{"formula": "La4CdOS6", "sg": "P63mc", "xc": "DFT (PBE)", "formation enthalpy [eV atom⁻¹]": -2.12}
{"formula": "In3Ga2AlN6", "sg": "Cm", "xc": "MACE-MPA-0 (machine-learned potential)", "formation enthalpy [eV atom⁻¹]": -0.35}
{"formula": "beta-molybdenum disilicide", "xc": "DFT-LDA", "formation enthalpy [eV atom⁻¹]": -0.56, "observed": "MoSi2 (I4/mmm): formation enthalpy = -31.48 kcal/mol (298 K)"}
{"formula": "CdAsTe3", "sg": "C2/m", "xc": "optB88-vdW", "formation enthalpy [eV atom⁻¹]": -0.02}
{"formula": "In2GaAlS6", "sg": "R3", "case": "R3-ordered, unlike-pair fraction 62%", "xc": "PET-OMAD-S (machine-learned potential)", "formation enthalpy [eV atom⁻¹]": -0.68}
{"formula": "BaCdMn2O6", "sg": "P-6m2", "xc": "DFT-LDA", "remark": "doubtful: it includes the strain energy of another functional's geometry", "formation enthalpy [eV atom⁻¹]": -2.10}
{"formula": "TiSSe", "sg": "P-6m2", "case": "P-6m2-ordered, unlike-pair fraction 50%", "xc": "PBE+D3(BJ)", "formation enthalpy [eV atom⁻¹]": -1.13}
{"formula": "CaMgNH", "sg": "I-4m2", "xc": "DFT (PBE)", "formation enthalpy [eV atom⁻¹]": -0.57}
{"formula": "BaSrTi2O6", "sg": "Cm", "xc": "r2SCAN meta-GGA", "formation enthalpy [eV atom⁻¹]": -3.47}
{"formula": "CdAl2Se2Te2", "sg": "P1", "xc": "MS2", "remark": "doubtful: it includes the strain energy of another functional's geometry", "formation enthalpy [eV atom⁻¹]": -0.63}
{"formula": "CSiO4", "sg": "F-43m", "xc": "SevenNet-0+D3(BJ) (machine-learned potential)", "formation enthalpy [eV atom⁻¹]": -1.74}
{"formula": "AuCuSn2", "sg": "P-31m", "xc": "MACE-MPA-0 (machine-learned potential)", "formation enthalpy [eV atom⁻¹]": -0.10}
{"formula": "MgCd2ZnO4", "sg": "Amm2", "xc": "r²SCAN+D4", "remark": "doubtful: it includes the strain energy of another functional's geometry", "formation enthalpy [eV atom⁻¹]": -1.74}
{"formula": "CuGaSiO4", "sg": "Cc", "xc": "DFT (PBE)", "formation enthalpy [eV atom⁻¹]": -1.74}
{"formula": "Pb7S5Te2", "sg": "C2/m", "xc": "PET-OMat-S (machine-learned potential)", "formation enthalpy [eV atom⁻¹]": -0.49}
{"formula": "AsBN2", "sg": "R3m", "xc": "rev-vdW-DF2", "formation enthalpy [eV atom⁻¹]": -0.11}
{"formula": "NbMoN2", "sg": "R-3m", "xc": "PET-OMAD-S (machine-learned potential)", "remark": "doubtful: it relaxed to a cell whose proportions differ from the given one's by over 8%", "formation enthalpy [eV atom⁻¹]": -0.70}
{"formula": "spinel germanium nitride", "xc": "SevenNet-l3i5 (machine-learned potential)", "formation enthalpy [eV atom⁻¹]": 0.02, "observed": "Ge3N4 (phase not stated): formation enthalpy = -15.7 kcal/mol (298 K)"}
{"formula": "LiSc", "sg": "P4/nmm", "case": "P4/nmm order with 50% unlike pairs", "xc": "PET-OMat-S (machine-learned potential)", "formation enthalpy [eV atom⁻¹]": 0.16}
{"formula": "BaFe2PAs", "sg": "I4mm", "xc": "MACE-MPA-0 (machine-learned potential)", "formation enthalpy [eV atom⁻¹]": -0.67}
{"formula": "Si5C3Ge2", "sg": "I-4m2", "xc": "PET-MAD-S 1.6 (machine-learned potential)", "formation enthalpy [eV atom⁻¹]": 0.18}
{"formula": "SrAl2ZrO6", "sg": "R32", "xc": "SCAN", "formation enthalpy [eV atom⁻¹]": -3.39}
{"formula": "TiNbO4", "sg": "P-421m", "xc": "DFT (PBEsol)", "formation enthalpy [eV atom⁻¹]": -2.91}
{"formula": "TaVS5", "sg": "I4mm", "xc": "MACE-MPA-0 (machine-learned potential)", "formation enthalpy [eV atom⁻¹]": -0.43}
{"formula": "GaAl2AsSb2", "sg": "Cm", "xc": "DFT (PBEsol)", "formation enthalpy [eV atom⁻¹]": -0.20}
{"formula": "HgIn2Te4", "sg": "Aem2", "xc": "r2SCAN meta-GGA", "formation enthalpy [eV atom⁻¹]": -0.40}
{"formula": "Li2TaVO6", "sg": "R3", "xc": "r2SCAN meta-GGA", "remark": "doubtful: it includes the strain energy of another functional's geometry", "formation enthalpy [eV atom⁻¹]": -2.73}
{"formula": "ScGaN2", "sg": "P3m1", "xc": "DFT (PBE)", "formation enthalpy [eV atom⁻¹]": -1.00}
{"formula": "Na2LiSbO4", "sg": "P-6m2", "xc": "DFT (PBEsol)", "remark": "doubtful: it includes the strain energy of another functional's geometry", "formation enthalpy [eV atom⁻¹]": -1.33}
{"formula": "Ga3AlO6", "sg": "Cm", "xc": "PW91", "remark": "doubtful: it includes the strain energy of another functional's geometry", "formation enthalpy [eV atom⁻¹]": -2.10}
{"formula": "Cs2SnPbI6", "sg": "P4/m", "xc": "DFT (PBEsol)", "formation enthalpy [eV atom⁻¹]": -1.16}
{"formula": "Li2PtOsO6", "sg": "R-3", "xc": "DFT (PBE)", "formation enthalpy [eV atom⁻¹]": -1.19}